{"formula": "Si2GeO6", "sg": "C2, no. 5", "xc": "GGA-PBEsol", "maximum phonon frequency at Γ (simulation cell) [cm-1]": 1099, "energy of mixing ΔE_mix (reference states: GeO2 and SiO2, both in space group P3221) [meV atom⁻¹]": 10.22}